DFT results

aqueous cleavage of the Sn-O bond of Sn(OH)3-OSn(OH)3 (a cluster model of SnO2) by oxalic acid, 3 additional explicit waters, etchant concentration 1 mol/L, via initial coordination of the entering group to the metal by PBE0-D3(BJ)/SMD//B3LYP-D4 (remark: this method missed its lab check; the change with temperature is unreliable; rough, as its top isn't a saddle; the metal has fewer neighbors than in many solids, so may react far more easily than its film; the metal may hold too few waters; ωB97M-V's barriers on metals are below measured ones; forms with a further bridge, which can be much lower, were left out) → common logarithm of the transition-state theory (TST) rate per bond per second in 1 molar etchant at 80 °C 4.9